{"formula": "tungsten interstitial in amorphous Si3N4", "case": "for q = +3, averaged over cells with only the lowest-energy site of each counted", "xc": "r²SCAN", "remark": "this method missed its lab check; a learned potential made the glass; the guest binds to a flaw of the glass in some cells", "distance from W to its nearest atom [Å]": 1.96}